Simulation summary

B at the Σ5 (001) twist grain boundary in fcc Cu, one solute atom per 0.64 nm² | DFT (PBEsol) (remark: the same calculation in r2SCAN missed its lab check) | min E_seg vs. interstitial solute in bulk Cu (E_seg < 0: segregation favored): -1.63 eV
B at the coincidence interface of Cu(111) with Ta-terminated trigonal Ta2N(0001), most stable interstitial site, one solute atom per 0.72 nm², matched at 13:9 surface cells, rotated by 13.9°, Ta2N strained by -1.2% and -1.2% | DFT (r2SCAN) (remark: not checked against measurements; an idealized interface, with no sites tried inside the Ta2N) | solute trapping energy relative to an interstitial site in bulk Cu, negative if trapped: -1.14 eV